DFT results

Formula  Space group  System  experiment  Method  Remark  Result
CuZnGaS₃ (copper zinc gallium sulfide)  Cm  -  -  PET-OMat-S (machine-learned potential)  -  G_VRH 34.41 GPa; Young's modulus (Voigt–Reuss–Hill average) 89.02 GPa; max. Γ phonon freq. (computed cell) 359.8 cm⁻¹; Poisson's ratio (Hill) 0.294; aggregate compressional wave velocity VP 5.306 km s⁻¹; transverse acoustic velocity vT in polycrystalline form 2.868 km s⁻¹
H₂MnP₂O₇  C2/c  -  -  PBEsol  -  calculated largest eigenvalue gap in the neighborhood of the Fermi level 2.306 eV; calculated energy separation between the highest filled and lowest empty states 2.306 eV
Cd₄Sn₄S₄Te₃Se  Fmm2  -  -  MACE-MPA-0 (machine-learned potential)  -  ΔHf -0.4 eV per atom
Ru-Co-Pt-Al compound Ru₂Co₂PtAl₅  P4mm  Va_Al⁰ (site 1 of 5), 40-atom cell  -  PBEsol  doubtful  total spin moment ms of the cell 0.000 μB
TiCo  Pnma  (010) surface, 12.2 Å film  -  HSE06  doubtful: it includes the strain energy of another functional's geometry  surface energy γ 2.5 J/m2
Pt-Ni-Cu compound PtNiCu₂  I4̄m2  Va_Cu⁰ (site 1 of 2), 32-atom cell  -  PBEsol  -  DOS within ~0.4 eV of EF 1.189 states/eV per atom; spin polarisation of the electronic states near the Fermi level -16.69 %; total spin moment ms of the cell 2.887 μB; highest spin moment of any atom 0.342 μB
Fe₅B₂Ga  I4/mcm  -  -  MVS  -  DOS within ~0.4 eV of EF 0.432 states/eV per atom; spin polarisation of the electronic states near the Fermi level -33.77 %; highest spin moment of any atom 2.671 μB
Ti-Rh compound Ti₂Rh  I4/mmm  (001) facet, 4.8 Å film  bulk Ti2Rh (phase not stated): band gap 0 eV (a metal, no gap)  PBEsol+DMFT  -  calculated band gap Eg 0.0 eV
Ga₂MgSiN₄  I4̄2m  (100) facet, 6.8 Å film  -  r2SCAN  doubtful: the gap is so narrow that the bands may be crossed or inverted  calculated Eg (direct) 0.218 eV
V-Mo-Cr compound V₄MoCr₃  Pmmm  Va_V⁰ (next to 4 Cr and 4 Mo), 32-atom cell  -  TM  -  DOS within ~0.4 eV of EF 1.050 states/eV per atom
ScIn₂CrO₆ (scandium indium chromium oxide)  R3  -  -  AK13  -  calculated band gap Eg 2.7 eV
Nb-Mn-Fe-In compound Nb₃Mn₇FeIn  P3m1  Sc_Nb (next to 3 In, 12 Mn and 1 Nb), 1 in 9  -  HSE06  doubtful: the cells may differ in a second way, such as a distortion that only some of them made, so their differences needn't come from the stated change  DOS within ~0.4 eV of EF 0.646 states/eV per atom